Calculated properties

Crystal & Symmetry & Method & Remark & Negative of the reaction energy for O$_{2}$ uptake [eV per molecule] \\
\hline
TiMoN$_{2}$ & No. 194 & DFT (r2SCAN) & the crystal is unstable & 11.23 \\